Computed values

| Formula | Theory | Result |
|---|---|---|
| atomic B adsorbed on Ni/Si-terminated NiSi(111) | rev-vdW-DF2 | shortest B–Si bond length between adsorbate and surface 2.02 Å; shortest B–Ni bond length between adsorbate and surface 2.09 Å |
| BN/t-MoSi₂(112) (Si-terminated) | rev-vdW-DF2 | shortest B–Si bond length between adsorbate and surface 2.06 Å; shortest B–Mo bond length between adsorbate and surface 2.31 Å; shortest N–Si bond length between adsorbate and surface 1.72 Å; shortest N–Mo bond length between adsorbate and surface 2.32 Å; boron–nitrogen bond length in the adsorbate 1.40 Å |